EuB5O7F3 in Cmc21 by r2SCAN -> nearest-neighbour B–O distance 1.36 Å, nearest-neighbour B–F distance 1.42 Å, nearest-neighbour Eu–F distance 2.45 Å
TlSrNpBr6 in P-31c, #163 by r2SCAN+U -> nearest-neighbour Np–Br distance 2.92 Å, nearest-neighbour Sr–Br distance 3.05 Å, nearest-neighbour Tl–Br distance 3.35 Å
MgTiPtCu in F-43m, #216 by r2SCAN -> nearest-neighbour Mg–Cu distance 2.69 Å, nearest-neighbour Ti–Pt distance 2.69 Å
CaNiCu2 in R-3m, #166 by r2SCAN -> nearest-neighbour Ni–Cu distance 2.43 Å, nearest-neighbour Ca–Ni distance 2.92 Å, nearest-neighbour Ca–Cu distance 2.94 Å
V12O29 in P-1, #2 by r2SCAN+U -> nearest-neighbour V–O distance 1.55 Å
MnPd6In in I4mm, #107 by r2SCAN -> nearest-neighbour Mn–Pd distance 2.74 Å, NN Pd–Pd separation 2.75 Å, nearest-neighbour Pd–In distance 2.81 Å
HfNb2Si2 in P4/mbm, #127 by r2SCAN -> NN Si–Si separation 2.42 Å, nearest-neighbour Nb–Si distance 2.64 Å, nearest-neighbour Hf–Si distance 2.71 Å
CsNa5Se3 in Cmcm, #63 by r2SCAN+rVV10 -> nearest-neighbour Na–Se distance 2.83 Å, nearest-neighbour Cs–Se distance 3.73 Å
NpIrSn in Amm2, #38 by r2SCAN -> nearest-neighbour Ir–Sn distance 2.76 Å, nearest-neighbour Np–Ir distance 2.91 Å
CsLuSe2 in R-3m, #166 by r2SCAN+rVV10 -> nearest-neighbour Lu–Se distance 2.83 Å, nearest-neighbour Cs–Se distance 3.54 Å
PdPtAl in Pnma, #62 by r2SCAN -> nearest-neighbour Pt–Al distance 2.54 Å, nearest-neighbour Pd–Al distance 2.57 Å
RbTlAg2Cl5 in P4/mmm by r2SCAN+rVV10 -> nearest-neighbour Ag–Cl distance 2.51 Å, nearest-neighbour Tl–Cl distance 3.23 Å, nearest-neighbour Rb–Cl distance 3.55 Å
TiFeGe in Pnma, #62 by r2SCAN -> nearest-neighbour Fe–Ge distance 2.43 Å, nearest-neighbour Ti–Ge distance 2.60 Å
Mn3Pt12Sn in P4/mmm, #123 by r2SCAN -> nearest-neighbour Mn–Pt distance 2.76 Å, NN Pt–Pt separation 2.76 Å, nearest-neighbour Pt–Sn distance 2.79 Å
Hf4AuZnN2 in P-6m2, #187 by r2SCAN -> nearest-neighbour Hf–N distance 2.24 Å, nearest-neighbour Hf–Zn distance 2.89 Å, nearest-neighbour Hf–Au distance 2.92 Å
SrCuSi in P-6m2, #187 by r2SCAN -> nearest-neighbour Cu–Si distance 2.36 Å, nearest-neighbour Sr–Cu distance 3.33 Å
La2Ni4AgAs3 in P-4m2, #115 by r2SCAN -> nearest-neighbour Ni–As distance 2.35 Å, nearest-neighbour Ni–Ag distance 2.47 Å, nearest-neighbour La–Ni distance 3.14 Å
NaTlMnBr4 in P2_1/m, #11 by r2SCAN+U+rVV10 -> nearest-neighbour Mn–Br distance 2.48 Å, nearest-neighbour Na–Br distance 2.92 Å, nearest-neighbour Tl–Br distance 3.20 Å
Y4CTe2Se in P2/m, #10 by r2SCAN -> nearest-neighbour Y–C distance 2.51 Å, nearest-neighbour Y–Se distance 2.85 Å, nearest-neighbour Y–Te distance 3.02 Å
YBi3 in Pmm2, #25 by r2SCAN+rVV10 -> NN Bi–Bi separation 3.04 Å, nearest-neighbour Y–Bi distance 3.19 Å
Ba6AuZn2N in P2_1/c, #14 by r2SCAN -> nearest-neighbour Ba–N distance 2.74 Å, nearest-neighbour Ba–Au distance 3.26 Å, nearest-neighbour Ba–Zn distance 3.45 Å
Ni2CuSi4 in R-3m, #166 by r2SCAN -> nearest-neighbour Ni–Si distance 2.27 Å, nearest-neighbour Ni–Cu distance 2.36 Å
Ba4In2Se2S5 in P4/mbm, #127 by r2SCAN+rVV10 -> nearest-neighbour In–S distance 2.43 Å, nearest-neighbour In–Se distance 2.63 Å, nearest-neighbour Ba–S distance 3.07 Å
Ni5RuRh4 in C2/m, #12 by r2SCAN -> nearest-neighbour Ni–Rh distance 2.51 Å, NN Ni–Ni separation 2.57 Å, nearest-neighbour Ni–Ru distance 2.58 Å